BEEF-vdW on rev-vdW-DF2 geometries predicts that an ordered monolayer of the thiol C8H18S (R-SH → RS* + H*, R = octyl, H* on a surface anion) on bare tetragonal SrTiO3(001), SrO-ended (packing density 4.95 molecules/nm², 3 per supercell) (remark: not checked against measurements; protons moved, so the layer isn't quite the equation's product) has a reaction energy per molecule relative to the uncoated surface and gas-phase molecules (negative = favorable) of -1.40 eV. LAK on r2SCAN geometries gives an In atom (bonded to 5 O; 3.68 Å from the defect) at an O vacancy (charge +2; the missing O was bonded to 4 In; nearest metals In at 2.3 Å, In at 2.7 Å, In at 2.7 Å, In at 2.8 Å and In at 3.4 Å) in a-In-Zn-O (cation ratio In:Zn = 5:1) (remark: such values missed their lab check, which had only other elements; a learned potential made the glass) a ¹¹⁵In nuclear quadrupole coupling constant (C_Q) of -262 MHz.